Cd8MgS2Se4SnTe4 in P2/m by r2SCAN -> average distance between Sn and its 6 nearest neighbours 2.954 Å, average distance between Mg and its 6 nearest neighbours 2.872 Å
CaMn2Bi2 in P-3m1, neutral Bi vacancy, 30-atom cell by r2SCAN -> average outward displacement of the defect's nearest neighbors -0.308 Å, largest host-atom relaxation distance 0.555 Å
Al6Cu3Rh in P3m1, Al-site In (site 1 of 6), substitution level 1/18 by r2SCAN -> lattice constant a 4.153 Å, c 10.05 Å, average nearest-neighbor distance at the 11-coordinate dopant site 2.851 Å, lattice volume change on a per-atom basis 1.532 %
fcc Ag, (311)-oriented surface, 4.9 Å thick by HSE06 -> DOS within ~0.2 eV of EF 0.269 states/eV per atom
AlCa5Mg4 in P4/mmm, neutral Ca vacancy (site 1 of 3), 40 atoms/cell by LDA -> DOS within ~0.4 eV of EF 0.787 states/eV per atom
infinite-layer CuO2Sr in P4/mmm, Cu-site Au, substitution level 1/8 by HSE06 (remark: doubtful: it includes the strain energy of another functional's geometry) -> ΔE_sub 1.13 eV
Al10Cu2Pt3 in I4/mmm, neutral Al vacancy (next to 4 Cu), 30 atoms/cell by r2SCAN+SOC -> DOS within ~0.4 eV of EF 0.371 states/eV per atom
CrW, (001) slab, approx. thickness: 13 Å, orientation: {110} (parent cubic basis), substitution: Mn for outermost Cr by PBEsol -> net magnetization 0.05 μ_B/atom
AgBa2Sr in Pnma, (010)-oriented surface, 5.5 Å thick by r2SCAN+rVV10 -> DOS within ~0.2 eV of EF 1.200 states/eV per atom
Sr3PdSn3Bi2 in P-62m, (10-10) surface, 14.1 Å film by PBEsol -> work function 3.02 eV
Hf2MoSi2Ti in P21/m by HSE12s -> computed bandgap energy 0.00 eV
Ge2HgS2 in R-3m, S-site Se, substitution level 1/14 by HSE06 -> computed largest eigenvalue gap in the neighborhood of the Fermi level 0.612 eV, computed HOMO-LUMO gap 0.612 eV